compound  space group  functional  result
Sr₃PtAg  P2₁/c, no. 14  DFT-r2SCAN  plasma frequency 2.19 eV; rms Fermi velocity 3.53 ×10⁵ m/s; resistivity times mean free path 37.9 ×10⁻¹⁶ Ω m²; lowest plasma frequency 1.83 eV; highest plasma frequency 2.60 eV; resistivity times mean free path along best axis 27.6 ×10⁻¹⁶ Ω m²
C₈H₁₄ClN₃O₄  P1̄, no. 2  r²SCAN+rVV10 shifted to the HSE06 gap  refractive index at 589 nm (at 58° from c) 1.55; refractive index at 589 nm (at 39° from c) 1.67; refractive index at 589 nm (at 36° from a) 1.77